Q: What does r²SCAN give for Zr2CH (P3m1)?
A: The magnetic moment per atom is 0.16 μB/atom.

Task: estimate the r²SCAN+rVV10 result for AuSb7Te16F48 (#1).
Answer: B_0 26 GPa